First-principles data

## amorphous Si<sub>3</sub>N<sub>4</sub> surface carrying 4.3 × 10¹⁴ NH<sub>2</sub>/cm² and 4.3 × 10¹⁴ NH/cm², band of the symmetric N-H stretch of hydrogen-bonded NH2 bonded to Si (mixed with the antisymmetric N-H stretch of weakly hydrogen-bonded NH2 bonded to Si; one mode per cell), 1.2 nm² per periodic cell
r²SCAN+rVV10 results
remark: such values missed their lab check in r2SCAN+rVV10; one small patch, and a learned potential made the glass; rough for a hydrogen-bonded group
Morse-corrected vibrational frequency: 3359 cm-1